First-principles data

According to r2SCAN with HSE06 band edges, an interstitial Cl atom in MgSe8Zn7 [#216] (chemically ordered alloy) (remark: a lower state may be missing; the host's gap may be too narrow) has a transition level above valence band (+1/-1) of 1.35 eV and a transition level below conduction band (+1/-1) of 1.15 eV.
According to r2SCAN+rVV10, a wurtzite ZnO (0001) slab model (space group P63mc, 6 cation layers, no substrate) ((2×2) surface cell of 36 Å², F⁻ added to the positive face and H⁺ to the negative face, 1 of each) (remark: not checked against measurements; unsure, as the film's gap is nearly or fully closed in r2SCAN+rVV10; rough) has an energy of a triplet state above the singlet of 2.0 eV.
At the r2SCAN on PBEsol geometries level, randomly placed Pt atoms on W sites in W [Im-3m] (3.0 per 100 lattice sites) shows a rough share of the projected density of states at the Fermi level (on W) of 94 % and a rough share of the projected density of states at the Fermi level (on Pt) of 6 %.
According to r²SCAN, Au dissolved in Al3Ru2 [#139] (element-rich limits at μi = μi(pure element) or where a vacancy formation energy reaches zero, other compounds neglected) (remark: this method missed its lab check; this route is in doubt) has an equilibrium activation energy of diffusion by Ru vacancies, from its most stable site (Ru-rich) of 5.81 eV, an equilibrium activation energy of diffusion by Al vacancies, from its most stable site (Ru-rich) of 3.20 eV, an equilibrium activation energy of diffusion by Ru vacancies, from its most stable site (Al-rich) of 3.90 eV and an equilibrium activation energy of diffusion by Al vacancies, from its most stable site (Al-rich) of 7.66 eV.